First-principles data

Co_Ga in Al3GaP4 in P-43m, No. 215 (an ordered alloy) was studied in HSE06, where its minimum Co–P interatomic distance in charge state +1 equals 2.31 Å, its magnitude of the Co displacement from its lattice site for defect charge +1 equals 0.02 Å, its minimum Co–P interatomic distance in charge state 0 equals 2.33 Å, its magnitude of the Co displacement from its lattice site for defect charge 0 equals 0.00 Å, its minimum Co–P interatomic distance in charge state -1 equals 2.35 Å and its magnitude of the Co displacement from its lattice site for defect charge -1 equals 0.00 Å.